{"formula": "bare TiN(100)", "case": "surface Ti atom (bonded to 5 N, and to O of the adsorbate; 0.2 Å above the adsorbate-free surface's top heavy atom) beside intact adsorbed butanal, coverage 0.86 per nm²", "xc": "r²SCAN ΔSCF on r²SCAN+rVV10 geometries", "remark": "its lab check passed, but had no case like this", "ΔBE(Ti 2p3/2) vs. the substrate peak [eV]": 0.76, "initial-state component of the Ti 2p3/2 binding energy shift with respect to the substrate line [eV]": 0.59, "final-state component of the Ti 2p3/2 CLS (referenced to the substrate line) [eV]": 0.17}
{"formula": "clean C54-TiSi2(001)", "case": "surface Ti atom (bonded to 8 Si, and to Cl of the adsorbate; level with the adsorbate-free surface's top heavy atom; one of 2 alike) beside intact adsorbed SiCl4, coverage 0.64 per nm²", "xc": "PBEsol ΔSCF on r²SCAN+rVV10 geometries", "remark": "its lab check passed, but had no case like this; the thin slab distorts; the surface is metastable, as it has a lower form; at best metastable, as a reacted form is lower", "ΔBE(Ti 2p3/2) vs. the substrate peak [eV]": 0.43}
{"formula": "pristine (110) facet of rutile-type TiO2", "case": "surface Ti atom (bonded to 5 O; 1.4 Å below the surface's top heavy atom; one of 6 alike)", "xc": "PBEsol ΔSCF on r²SCAN+rVV10 geometries", "remark": "less sure, as electrons probably drifted into a level that the hole pulls down; less sure for a transition metal in a compound", "ΔBE(Ti 2p3/2) vs. the substrate peak [eV]": 0.05}